First-principles data

We ran r2SCAN+rVV10 on Si2Te (Cmcm) and found that its calculated density is 3.93 g cm⁻³, its energy relative to competing phases is 53 meV atom⁻¹, its cohesive energy E_c is 4.05 eV per atom and its D(E_F) is 0.08 per eV per atom.
We ran r2SCAN on AgCuCdSnSe4 (I-4, #82) and found that its calculated density is 5.69 g cm⁻³, its energy relative to competing phases is 13 meV atom⁻¹ and its cohesive energy E_c is 3.07 eV per atom.
We ran r2SCAN+rVV10 on RbNi2In9 (P6/mmm, #191) and found that its calculated density is 7.21 g cm⁻³, its energy relative to competing phases is 6 meV atom⁻¹, its cohesive energy E_c is 3.07 eV per atom and its D(E_F) is 0.28 per eV per atom.
We ran r2SCAN on LuRhO3 (Pnma, #62) and found that its calculated density is 9.79 g cm⁻³, its energy relative to competing phases is -32 meV atom⁻¹ and its cohesive energy E_c is 6.07 eV per atom.
We ran r2SCAN on LaMnAl11 (C2/m, #12) and found that its calculated density is 3.64 g cm⁻³, its energy relative to competing phases is 16 meV atom⁻¹, its cohesive energy E_c is 3.80 eV per atom and its D(E_F) is 0.41 per eV per atom.
We ran r2SCAN on VMo3B4 (Amm2, #38) and found that its calculated density is 7.94 g cm⁻³, its energy relative to competing phases is 8 meV atom⁻¹, its cohesive energy E_c is 6.41 eV per atom and its D(E_F) is 0.42 per eV per atom.
We ran r2SCAN on cubic titanium disulfide and found that its calculated density is 3.15 g cm⁻³, its energy relative to competing phases is 17 meV atom⁻¹, its cohesive energy E_c is 5.01 eV per atom and its D(E_F) is 0.03 per eV per atom. When TiS2 (P-3m1) is measured, the cohesive energy is 4.94 eV per atom (heats of formation). When TiS2 (hexagonal, P-3m1) is measured, the density is 3.22 g/cm³.
When Zr4MoZn3 (P4/mmm, #123) is calculated with r2SCAN, the calculated density is 7.35 g cm⁻³, the energy relative to competing phases is 11 meV atom⁻¹, the cohesive energy E_c is 4.36 eV per atom and the D(E_F) is 0.61 per eV per atom.
We ran r2SCAN on Pb20O19 (P-4, #81) (no spin) and found that its calculated density is 8.83 g cm⁻³ and its cohesive energy E_c is 4.01 eV per atom.
We ran r2SCAN+rVV10 on Zr7N8 (C2/m, #12) and found that its calculated density is 6.61 g cm⁻³, its energy relative to competing phases is 1 meV atom⁻¹, its cohesive energy E_c is 7.31 eV per atom and its D(E_F) is 0.20 per eV per atom.
We ran r2SCAN on magnesium oxide (F-43m, #216) and found that its calculated density is 2.82 g cm⁻³ and its cohesive energy E_c is 5.10 eV per atom. In experiments on MgO (Fm-3m), the cohesive energy is 238.9 kcal/mol (enthalpy of atomisation at 298 K). In experiments on MgO (periclase, Fm-3m), the density is 3.56 g/cm³ (synthetic).
We ran r2SCAN on Ruddlesden–Popper Ba3Zr2O7 and found that its calculated density is 6.08 g cm⁻³, its energy relative to competing phases is -1 meV atom⁻¹ and its cohesive energy E_c is 6.59 eV per atom.
We ran r2SCAN+rVV10 on RbCuHfTe3 (Cmcm, #63) and found that its calculated density is 6.53 g cm⁻³, its energy relative to competing phases is -13 meV atom⁻¹ and its cohesive energy E_c is 4.09 eV per atom.
We ran r2SCAN on Pd5In3 (Pbam, #55) and found that its calculated density is 10.88 g cm⁻³, its energy relative to competing phases is -1 meV atom⁻¹, its cohesive energy E_c is 4.04 eV per atom and its D(E_F) is 0.41 per eV per atom.
When SrPd2Al (Pnma, #62) is calculated with r2SCAN, the calculated density is 6.70 g cm⁻³, the energy relative to competing phases is 72 meV atom⁻¹, the cohesive energy E_c is 4.12 eV per atom and the D(E_F) is 0.43 per eV per atom.
When Hf27Zr26MoN54 (P-1, #2) is calculated with r2SCAN, the calculated density is 10.48 g cm⁻³, the energy relative to competing phases is 53 meV atom⁻¹, the cohesive energy E_c is 7.30 eV per atom and the D(E_F) is 0.30 per eV per atom.